{"compound": "InGaZnO4", "space_group": "P2/m", "system": "vacancy of In, with its cations ordered, on the In site with 6 O neighbours at a mean 2.19 Å, net spin 1 μB at charge 0 and 2 μB at charge -1, in a metastable form at charge 0", "method": "DD-r2SCAN", "remark": "may be a broken-symmetry spin state; one charge is never the lowest (negative U); the carrier's state changes on the way, so the curve is extrapolated; from an extrapolated curve; such barriers missed their lab check, and real ones can be far lower", "classical thermal barrier for electron capture from the 1D configuration-coordinate model, starting charge state 0 [eV]": 0.36}
{"compound": "Pbcn ZrO2 (011) slab in vacuum (7 cation layers)", "system": "clean slab, indexed to a 5.0 × 5.6 × 5.2 Å bulk cell", "method": "r2SCAN+rVV10", "remark": "the same calculation in HSE06 missed its lab check; the Pbcn crystal isn't quite a minimum; it may have no barrier to the lower form; only metastable; the k-mesh can miss a band edge", "mean bulk-based ionization potential (IP) of the top and bottom surfaces [eV]": 6.45}